Simulation summary

formula; symmetry; system; functional; surface energy γ [J/m²]
SrScIn(100) surface; P4/nmm; 12.3 Å slab; GGA-PBEsol; 0.93